Calculated properties

With PBEsol, we obtain for La₃PdGa₃Ge₂ (P6̄2m) a cell volume per atom of 21.9 Å³/atom.
With AM05, we obtain for Sc₂Pd₂Ga(100) surface (Immm) (slab thickness = 6.4 Å) a workfunction of 3.62 eV.
With r2SCAN, we obtain for a W substitutional on Mg (W_Mg) (site 1 of 2) in magnesium orthovanadate (Cmce) (substituted fraction x = 1/6) (remark: doubtful: differences from other cells or methods may come from unequal k-meshes, smearings or other settings) a maximum site-projected spin moment of 0.965 μB.
Calculations on a neutral vacancy on the Cr sublattice (VCr) in MgCr₂Te₄ (Fd3̄m) (28-atom supercell) with r2SCAN yield an average displacement of first-nearest-neighbor atoms away from the defect site of 0.102 Å and a maximum host-atom displacement of 0.134 Å.